Simulation summary

Within Stillinger-Weber (force field), Hg$_3$SSe$_3$Te$_2$Zn$_3$ (#157) is found to have a shear sound speed (polycrystalline) of 1.831 km s⁻¹ and an elastic-constant Debye temperature T$_D$ of 205.3 K. Within PET-MAD-S 1.6 (machine-learned potential), ZnCdHg2S3Se (Pmm2) is found to have a shear sound speed (polycrystalline) of 1.666 km s⁻¹ and an elastic-constant Debye temperature T$_D$ of 191.2 K. Within PET-OMAD-S+D3(BJ) (machine-learned potential), ordered Cd$_{0.5}$Mg$_{0.375}$Zn$_{0.125}$Te (#119) is found to have a shear sound speed (polycrystalline) of 1.532 km s⁻¹ and an elastic-constant Debye temperature T$_D$ of 162.2 K. BaSrZrRuO6 (F-43m) was studied in MACE-MPA-0 (machine-learned potential), where its shear sound speed (polycrystalline) equals 3.534 km s⁻¹ and its elastic-constant Debye temperature T$_D$ equals 487.9 K. Within MACE-MPA-0 (machine-learned potential), AgAu (#123) is found to have a shear sound speed (polycrystalline) of 1.367 km s⁻¹ and an elastic-constant Debye temperature T$_D$ of 175.5 K. Within SevenNet-0 (machine-learned potential), Ag$_{10}$PS$_8$Sb (#8) is found to have a shear sound speed (polycrystalline) of 1.056 km s⁻¹ and an elastic-constant Debye temperature T$_D$ of 125.3 K. Ba$_4$Cl$_4$F$_3$H (#121) was studied in PET-MAD-S 1.6 (machine-learned potential), where its shear sound speed (polycrystalline) equals 2.048 km s⁻¹ and its elastic-constant Debye temperature T$_D$ equals 238.2 K. AlCuTa$_2$ (#47) was studied in PBE, where its shear sound speed (polycrystalline) equals 2.407 km s⁻¹ and its elastic-constant Debye temperature T$_D$ equals 319.0 K. Within PBE, BrCl$_3$H$_4$Sr$_4$ (#107) is found to have a shear sound speed (polycrystalline) of 2.384 km s⁻¹ and an elastic-constant Debye temperature T$_D$ of 287.9 K. Within MACE-MPA-0 (machine-learned potential), Ba4TiSn3O12 (Im-3m) is found to have a shear sound speed (polycrystalline) of 3.601 km s⁻¹ and an elastic-constant Debye temperature T$_D$ of 490.8 K. ordered CdS$_{0.5}$Te$_{0.25}$Se$_{0.25}$ (#121) was studied in Stillinger-Weber (force field), where its shear sound speed (polycrystalline) equals 2.416 km s⁻¹ and its elastic-constant Debye temperature T$_D$ equals 264.2 K. Within PET-OMat-S (machine-learned potential), Cr$_2$Cs$_3$F$_{12}$V (#38) is found to have a shear sound speed (polycrystalline) of 2.027 km s⁻¹ and an elastic-constant Debye temperature T$_D$ of 253.1 K. ordered HfSn$_{0.25}$Ge$_{0.25}$Si$_{0.5}$O$_4$ (#115) was studied in MACE-MPA-0 (machine-learned potential), where its shear sound speed (polycrystalline) equals 3.216 km s⁻¹ and its elastic-constant Debye temperature T$_D$ equals 471.1 K. AlN$_6$Sc$_4$Y (#8) was studied in MACE-MPA-0 (machine-learned potential), where its shear sound speed (polycrystalline) equals 5.274 km s⁻¹ and its elastic-constant Debye temperature T$_D$ equals 764.6 K. Within MACE-MPA-0 (machine-learned potential), CdMgO$_3$Zn (#12) is found to have a shear sound speed (polycrystalline) of 2.918 km s⁻¹ and an elastic-constant Debye temperature T$_D$ of 435.4 K. CNTi$_2$ (#123) was studied in LDA, where its shear sound speed (polycrystalline) equals 6.447 km s⁻¹ and its elastic-constant Debye temperature T$_D$ equals 1007 K. Within PET-MAD-S 1.6 (machine-learned potential), ordered Hf$_{0.125}$Zr$_{0.125}$Ti$_{0.75}$N (#10) is found to have a shear sound speed (polycrystalline) of 4.653 km s⁻¹ and an elastic-constant Debye temperature T$_D$ of 710.4 K. Within PBE, In$_3$N$_4$Zr (#221) is found to have a shear sound speed (polycrystalline) of 2.889 km s⁻¹ and an elastic-constant Debye temperature T$_D$ of 408.1 K. Within MACE-MPA-0 (machine-learned potential), ordered NaAl$_{0.5}$In$_{0.5}$Si$_2$O$_6$ (#5) is found to have a shear sound speed (polycrystalline) of 4.140 km s⁻¹ and an elastic-constant Debye temperature T$_D$ of 611.1 K. ordered Hf$_2$Zr$_{0.5}$Ti$_{0.5}$N$_2$ (#6) was studied in PET-MAD-S 1.6 (machine-learned potential), where its shear sound speed (polycrystalline) equals 2.985 km s⁻¹ and its elastic-constant Debye temperature T$_D$ equals 414.1 K. Within r2SCAN, B2 CoFe (#221) is found to have a shear sound speed (polycrystalline) of 3.737 km s⁻¹ and an elastic-constant Debye temperature T$_D$ of 549.2 K. Within r2SCAN, ordered LiMg$_{0.25}$Hg$_{0.75}$ (#229) is found to have a shear sound speed (polycrystalline) of 1.500 km s⁻¹ and an elastic-constant Debye temperature T$_D$ of 190.5 K. Al$_4$AsNP$_2$ (#6) was studied in GFN1-xTB (tight binding), where its shear sound speed (polycrystalline) equals 3.346 km s⁻¹ and its elastic-constant Debye temperature T$_D$ equals 416.1 K. Mg3ZnCl8 (P1) was studied in SevenNet-l3i5 (machine-learned potential), where its shear sound speed (polycrystalline) equals 1.375 km s⁻¹ and its elastic-constant Debye temperature T$_D$ equals 141.9 K. Within PET-OMat-S (machine-learned potential), AsLi$_8$O$_{12}$SbV$_2$ (#5) (remark: not the ground state) is found to have a shear sound speed (polycrystalline) of 3.476 km s⁻¹ and an elastic-constant Debye temperature T$_D$ of 546.6 K. BiNb$_6$Sb (#200) was studied in r2SCAN, where its shear sound speed (polycrystalline) equals 2.829 km s⁻¹ and its elastic-constant Debye temperature T$_D$ equals 354.0 K. Within PET-OMat-S (machine-learned potential), Al$_3$Co (#221) is found to have a shear sound speed (polycrystalline) of 3.805 km s⁻¹ and an elastic-constant Debye temperature T$_D$ of 530.2 K. Within PET-OMAD-S+D3(BJ) (machine-learned potential), AgAs$_2$AuK$_4$ (#12) is found to have a shear sound speed (polycrystalline) of 1.788 km s⁻¹ and an elastic-constant Debye temperature T$_D$ of 198.6 K. Within SevenNet-l3i5 (machine-learned potential), ordered Na$_2$Si$_{0.5}$Ge$_{0.5}$O$_3$ (#8) is found to have a shear sound speed (polycrystalline) of 3.217 km s⁻¹ and an elastic-constant Debye temperature T$_D$ of 444.4 K. ordered LiZnAs$_{0.75}$P$_{0.25}$ (#215) was studied in PET-OMAD-S (machine-learned potential), where its shear sound speed (polycrystalline) equals 3.103 km s⁻¹ and its elastic-constant Debye temperature T$_D$ equals 401.1 K. ordered InAl$_{0.5}$Ga$_{0.5}$O$_3$ (#146) was studied in PBEsol, where its shear sound speed (polycrystalline) equals 3.583 km s⁻¹ and its elastic-constant Debye temperature T$_D$ equals 538.5 K. Within SevenNet-l3i5 (machine-learned potential), NbO$_8$TiVW (#47) (remark: doubtful: it relaxed to a cell whose proportions differ from the given one's by over 8%) is found to have a shear sound speed (polycrystalline) of 3.222 km s⁻¹ and an elastic-constant Debye temperature T$_D$ of 477.9 K.